Calculated properties

BaSeI in Immm / PBEsol (remark: doubtful) / harmonic mean of the directional hole effective masses 1.900 mₑ
Zn2GeSiN4 in Pm / SG4 (remark: doubtful) / harmonic mean of the directional hole effective masses 1.144 mₑ
Ra4TeSeF4 in Cmmm / r2SCAN (remark: doubtful) / harmonic mean of the directional hole effective masses 0.813 mₑ
Ra2YBiO6 in C2/m / r2SCAN (remark: doubtful) / harmonic mean of the directional hole effective masses 1.460 mₑ / shear modulus (VRH average) 76.38 GPa / Hill Young's modulus E_H 190.4 GPa / Poisson's ratio (Voigt–Reuss–Hill average) 0.247 / speed of sound (longitudinal, polycrystalline) 5.146 km s⁻¹
Rb4H4TeS3 in Cm / LDA / harmonic mean of the directional hole effective masses 2.869 mₑ
BeHg3TeS3 in R3m / SOGGA (remark: doubtful) / harmonic mean of the directional hole effective masses 0.840 mₑ
BeMg2Zn2Te5 in R3m, no. 160 / PBEsol / harmonic mean of the directional hole effective masses 0.305 mₑ / shear modulus (VRH average) 17.51 GPa / Hill Young's modulus E_H 46.45 GPa / C11 71.69 GPa / C12 30.28 GPa
lithium indium ditelluride in P3m1, no. 156 / TASK / harmonic mean of the directional hole effective masses 0.441 mₑ
YSc3InN5 in Imm2, no. 44 / r2SCAN / harmonic mean of the directional hole effective masses 0.462 mₑ
ScWN3 in Pm, no. 6 / EV93 / harmonic mean of the directional hole effective masses 0.334 mₑ
Na2Au2Ba2TeSe3 in P1, no. 1 / r2SCAN (remark: doubtful) / harmonic mean of the directional hole effective masses 0.708 mₑ
LiScTe2 in P-3m1, no. 164 / LDA (remark: doubtful: the gap is so narrow that the bands may be inverted) / harmonic mean of the directional hole effective masses 0.239 mₑ
AgAlGeSe4 in I-4, no. 82 / r2SCAN / harmonic mean of the directional hole effective masses 1.159 mₑ
zirconium orthogermanate in Cmmm, no. 65 / mTASK / harmonic mean of the directional hole effective masses 1.716 mₑ
Ga2Al2BP5 in R3m, no. 160 / PBEsol / harmonic mean of the directional hole effective masses 0.268 mₑ / shear modulus (VRH average) 52.88 GPa / Hill Young's modulus E_H 133.4 GPa / C11 163.2 GPa / C12 56.72 GPa
Be2PN3 in Cmc21, no. 36 / optB86b-vdW / harmonic mean of the directional hole effective masses 0.989 mₑ
CdMg2S2O in Cm / LDA / harmonic mean of the directional hole effective masses 0.401 mₑ / CdMg2O3–CdMg2S3 mixing energy (P3m1 endmembers as reference) 55.48 meV atom⁻¹
In4AlP4Sb in Imm2 / PBEsol (remark: doubtful: the gap is so narrow that the bands may be inverted) / harmonic mean of the directional hole effective masses 0.108 mₑ
LuInW2O8 in P-3m1, no. 164 / PBEsol / harmonic mean of the directional hole effective masses 1.704 mₑ / shear modulus (VRH average) 13.95 GPa / Hill Young's modulus E_H 36.88 GPa / C11 76.81 GPa / C12 39.29 GPa
K3Ag3P2 in R-3m, no. 166 / r2SCAN / harmonic mean of the directional hole effective masses 0.603 mₑ
Ba2HFCl2 in P-4m2, no. 115 / PBEsol (remark: doubtful) / harmonic mean of the directional hole effective masses 2.955 mₑ
SrZnSb in C2/m, no. 12 / r2SCAN+SOC / harmonic mean of the directional hole effective masses 0.421 mₑ
Ba2SrSc4O9 in R-3m, no. 166 / TM / harmonic mean of the directional hole effective masses 1.249 mₑ
BaBiBO4 in C2/m / TM (remark: doubtful) / harmonic mean of the directional hole effective masses 2.980 mₑ
Lu2HfO5 in Cmcm, no. 63 / r2SCAN / harmonic mean of the directional hole effective masses 1.676 mₑ
Rb2Sb2STe3 in P1, no. 1 / AM05 / harmonic mean of the directional hole effective masses 1.450 mₑ
Cd4SSeTe2 in Amm2 / mBEEF / harmonic mean of the directional hole effective masses 0.253 mₑ
Mg5ZnS2Se2Te2 in P1, no. 1 / r2SCAN / harmonic mean of the directional hole effective masses 0.689 mₑ / maximum phonon frequency at Γ (simulation cell) 336.7 cm⁻¹ / Zn3SSeTe–Mg3SSeTe mixing energy (Cm endmembers as reference) 15.76 meV atom⁻¹
KLi2P in Fm-3m / PBEsol / harmonic mean of the directional hole effective masses 0.325 mₑ / C11 80.14 GPa / C12 11.28 GPa / C44 -0.14 GPa / shear modulus (VRH average) 7.29 GPa
ScGaAl2O6 in R3m, no. 160 / N12 / harmonic mean of the directional hole effective masses 0.995 mₑ
Pb2CdSe2Te in P-3m1, no. 164 / WC / harmonic mean of the directional hole effective masses 0.599 mₑ
Mg2Zn3HgO6 in C2, no. 5 / BEEF-vdW / harmonic mean of the directional hole effective masses 1.141 mₑ